1. FeMgO3 [#148], (0001) biaxial strain, ε = +1%: PBE lattice constant a 5.004 Å, length of lattice vector c 13.63 Å, volumetric mass density 4.320 g/cc, average nearest-neighbor distance 1.929 Å, distance from iron to the closest atom in its first coordination shell 1.902 Å, distance from Fe to its farthest first-shell neighbor 1.902 Å
2. In13Pd7Fe6 [#148]: PBE magnetization M 0.52 μB per atom
3. CoNi3Si8 [Cmmm], -3% uniaxial strain along [001]: PBE lattice constant a 7.645 Å, b 11.02 Å, length of lattice vector c 3.717 Å, volumetric mass density 4.876 g/cc, average nearest-neighbor distance 2.319 Å, distance from silicon to the closest atom in its first coordination shell 2.304 Å
4. Nb2SnBaO6 [#123]: PW91 electronic density of states near the Fermi level (within about 0.2 eV) 0.309 states/eV per atom